Calculated properties

At the rVV10 level, neutral Se_{i} in VWSe2Te2 (space group No. 187) (supercell of 24 atoms) shows a maximum host-atom displacement of 1.345 angstrom.
According to rSCAN, the (0001) hexagonal close-packed Rh surface (t_film = 6.5 Å) (remark: doubtful: it includes the strain energy of another functional's geometry) has a surface energy per unit area of 2.17 J/m².
According to WC, C_{N} in WHfN2 (space group No. 187) (site fraction 1/18) (remark: doubtful: it includes the strain energy of another functional's geometry) has a substitution energy of 1.05 eV.
According to vdW-DF, Al_{Sn} (next to 2 Au and 4 Cu) in Sn4Cu3Au (space group No. 10) (site fraction 1/16) (remark: doubtful: it includes the strain energy of another functional's geometry) has a substitution energy of -0.37 eV.
At the LDA level, the (110) face of white tin (Sn) (t_film = 4.2 Å) (remark: doubtful: it includes the strain energy of another functional's geometry) shows a surface energy per unit area of 0.63 J/m². When Sn (I41/amd) is measured, the mean surface energy is 0.673 J/m² (at melting point, in vacuum, zero creep).
According to PBEsol, a (001) thin film of TiO2 (ca. 9 Å thick, outermost oxygen exchanged for selenium) has an E_vac − E_CBM of 5.03 eV.
According to r2SCAN+D3(BJ), a sheet of Ga4TeSe3 (space group P2/m) (2 layers) has a cleavage energy E_cl of 0.26 J/m².
According to PBE, PtLi2H4 (space group No. 139) has an ε(0) of 10.4.
According to LDA (VWN), the (001) B1 CaSe surface (t_film = 17.9 Å) has a theoretical electronic band gap of 2.02 eV. In the lab, bulk CaSe (NaCl type, Fm-3m) shows a band gap of 3.85 eV (single crystal, 2 K, indirect, X conduction band to Gamma valence band).
According to PBE+D3(BJ), Sn4S5Se3 (space group No. 6) (remark: doubtful) has an electron effective mass m* of 0.34 m_0.
At the SevenNet-0 (machine-learned potential) level, In4AgNi (space group No. 97) shows an elastic constant C11 of 64.74 GPa, an elastic constant C12 of 56.64 GPa, an elastic constant C13 of 50.37 GPa, an elastic constant C33 of 69.98 GPa and an elastic constant C44 of -1.48 GPa.
According to HSE06@PBE, the (110) zincblende GaAs surface (t_film = 4.1 Å) has a theoretical direct gap E_g,dir of 2.399 eV. Experimentally, bulk GaAs (cubic, F-43m) has a band gap of 1.42 eV (direct).
At the r2SCAN+D3(BJ) level, the (001) CuAl2 surface (space group No. 71) (t_film = 8.3 Å) shows an E_vac − E_F of 4.17 eV.
According to PBEsol, the (11-20) rhombohedral Al4C3 surface (space group No. 166) (t_film = 8.3 Å) has a theoretical direct gap E_g,dir of 1.182 eV.
According to LDA, NiTiS2 (space group No. 44) (remark: doubtful) has a N(E) within ~0.2 eV of E_F of 0.341 states/eV per atom.
According to revPBE, the (001) fcc Ir surface (space group No. 225) (t_film = 21.1 Å) has an E_vac − E_F of 5.43 eV. As measured, it has a work function of 5.67 eV (fcc, single crystal, (001) face).